{"compound": "rhombohedral Si2As6O7", "space_group": "R-3", "method": "HSE06", "calculated least direct gap [eV]": 3.34}